Computed values

r2SCAN+rVV10 gives AlOCl [Pmmn] (+2% uniaxial strain along [100]) an energy relative to the unstrained cell of 3.330 meV/atom and a uniaxial stress, positive in tension of 3.741 GPa.